First-principles data

With r2SCAN+rVV10, we obtain for Sn5Mn6MgGe in #183 (remark: doubtful: it includes the strain energy of another functional's geometry) an enthalpy of mixing ΔH_mix from the P6/mmm end members MgMn6Sn6 and MgMn6Ge6 of 32.95 meV/atom.